Simulation summary

tetragonal (P42/nmc) Hf0.5Zr0.5O2 with Si on 6.25% of the cation sites and Ce on 6.25% of the cation sites, stress-free, one quasi-random Hf14Zr14Si2Ce2O64 cell by LDA (remark: not checked against measurements; the tetragonal cell is distorted, and is tetragonal only on average; the cell is held, and may deform if free; the atoms moved further after the cell was relaxed, which leaves some stress) → mean electronic dielectric constant 5.40
strontium-doped tetragonal HfO2 (P42/nmc), 3.12% of cation sites, with O vacancies on 1.56% (compensating) plus 1.56% (uncompensated) of O sites, fully relaxed Hf31SrO62 supercell, one special quasi-random structure by r2SCAN+rVV10 (remark: not checked against measurements; the tetragonal cell is distorted, and is tetragonal only on average) → mean electronic dielectric constant 4.84
tetragonal Hf0.5Zr0.5O2:Y,Mo (P42/nmc, 12.5% Y and 6.25% Mo relative to all cations), fully relaxed Hf13Zr13Y4Mo2O64 supercell, one special quasi-random structure by LDA (remark: not checked against measurements; the tetragonal cell is distorted, and is tetragonal only on average) → mean electronic dielectric constant 5.44
tetragonal (P42/nmc) ZrO2 with Y on 12.5% of the cation sites and compensating vacancies on 3.12% of the O sites, clamped to the polar phase's (001) plane at 0% biaxial strain, in its own lowest orientation, one quasi-random Zr28Y4O62 cell by GGA-PBEsol (remark: not checked against measurements; the tetragonal cell is distorted, and is tetragonal only on average) → mean electronic dielectric constant 5.35
tetragonal (P42/nmc) HfO2 with La on 6.25% of the cation sites and compensating vacancies on 1.56% of the O sites, with the dopants filling adjacent cation planes in turn, normal to the polar phase's c axis, stress-free, Hf30La2O63 cell by LDA (remark: not checked against measurements; the tetragonal cell is distorted, and is tetragonal only on average) → mean electronic dielectric constant 5.17
tetragonal ZrO2:Sr,Nb (P42/nmc, 3.12% Sr and 6.25% Nb relative to all cations), fully relaxed Zr29Nb2SrO64 supercell, one special quasi-random structure by GGA-PBEsol (remark: not checked against measurements) → mean electronic dielectric constant 5.60
tetragonal (P42/nmc) Hf0.5Zr0.5O2 with Pr on 12.5% of the cation sites and compensating vacancies on 3.12% of the O sites, stress-free, one quasi-random Hf14Zr14Pr4O62 cell by GGA-PBEsol (remark: not checked against measurements; the tetragonal cell is distorted, and is tetragonal only on average) → mean electronic dielectric constant 5.28
polar orthorhombic (Pca21) HfO2 with Ca on 6.25% of the cation sites and W on 6.25% of the cation sites, fully relaxed Hf28Ca2W2O64 supercell, one special quasi-random structure by r²SCAN (remark: not checked against measurements) → mean electronic dielectric constant 4.79
polar orthorhombic (Pca21) Hf0.5Zr0.5O2 with Pr on 6.25% of the cation sites and compensating vacancies on 1.56% of the O sites, stress-free, one quasi-random Hf15Zr15Pr2O63 cell by LDA (remark: not checked against measurements) → mean electronic dielectric constant 5.28
Sr-Nb co-doped m-ZrO2 (P21/c), 6.25 cat% Sr and 12.5 cat% Nb, fully relaxed Zr26Nb4Sr2O64 supercell, one special quasi-random structure by r²SCAN (remark: not checked against measurements) → mean electronic dielectric constant 4.96
tetragonal ZrO2:Ba,W (P42/nmc, 3.12% Ba and 3.12% W relative to all cations), fully relaxed Zr30BaWO64 supercell, one special quasi-random structure by GGA-PBEsol (remark: not checked against measurements) → mean electronic dielectric constant 5.55
polar orthorhombic (Pca21) Hf0.5Zr0.5O2 with Ga on 3.12% of the cation sites and P on 3.12% of the cation sites, fully relaxed Hf15Zr15GaPO64 supercell, one special quasi-random structure by LDA (remark: not checked against measurements) → mean electronic dielectric constant 5.24
polar o-Hf0.5Zr0.5O2 with 12.5% of the cations replaced by Tm and 3.12% of the O sites left vacant as compensation, fully relaxed Hf14Zr14Tm4O62 supercell, one special quasi-random structure by r²SCAN (remark: not checked against measurements) → mean electronic dielectric constant 4.71
polar orthorhombic (Pca21) HfO2 with Y on 6.25% of the cation sites and W on 3.12% of the cation sites, fully relaxed Hf29Y2WO64 supercell, one special quasi-random structure by r2SCAN+rVV10 (remark: not checked against measurements) → mean electronic dielectric constant 4.77
tetragonal (P42/nmc) HfO2 with Al on 6.25% of the cation sites and H on 3.12% of the anion sites, stress-free, one quasi-random Hf30Al2O62H2 cell by r²SCAN (remark: not checked against measurements; the tetragonal cell is distorted, and is tetragonal only on average; the cell is held, and may deform if free) → mean electronic dielectric constant 4.62
monoclinic (P21/c) Hf0.5Zr0.5O2 with La on 12.5% of the cation sites and Mo on 6.25% of the cation sites, stress-free, one quasi-random Hf13Zr13La4Mo2O64 cell by LDA (remark: not checked against measurements; the monoclinic phase is strongly distorted) → mean electronic dielectric constant 5.35